DFT results

Crystal, Case, Method, Remark, Result
α-cristobalite SiO2(101) terminated by 4.9 non-geminal single silanol groups per nm², "reaction O-H* + YCp3 → O-Y(C5H5)2* + CpH (first ligand exchange), 1.63 nm² surface cell", rev-vdW-DF2//r2SCAN+rVV10, r2SCAN+rVV10 missed its lab check on barriers, "activation barrier (from the adsorbed state) 0.59 eV; transition-state energy (relative to the separated reactants) -0.70 eV; reverse barrier (from the adsorbed products) 0.64 eV; overall barrier (largest rise from any state to a later one, desorption included) 0.66 eV"
"Si(100)-(2×1), with one H on each dimer atom", "etch step (*Si)2(*SiH)SiF + HF(g) → (*Si)2SiF2 + *SiH2 (HF breaking the Si-Si dimer bond; doped with P; P in place of a subsurface Si, two bonds from the site), 1.18 nm² cell", RPBE//r2SCAN+rVV10, "r2SCAN+rVV10 missed its lab check on barriers; a state is metallic, and so sensitive to the k-mesh; for very heavy doping, and the dopant's effect is uncertain by about 0.1 eV", activation barrier (from the adsorbed state) 1.50 eV; transition-state energy (relative to the separated reactants) 1.44 eV; reverse barrier 2.25 eV